DFT results

hybrid DFT (HSE06) gives a Si vacancy with N in place of C beside it near the interface of nitrided SiO2 on the polar faces of 4H-SiC (Si-face 4H-SiC(0001)/nitrided SiO2 interface 1, 3.2 Å on the 4H-SiC side) (remark: one site in one model; the defect moves or rebonds away from this site; its rebonding leaves an atom further out short of a bond; this method missed its lab check) an isotropic part of the C-13 hyperfine tensor on the atom with the most spin, charge state +2 of 165.8 MHz.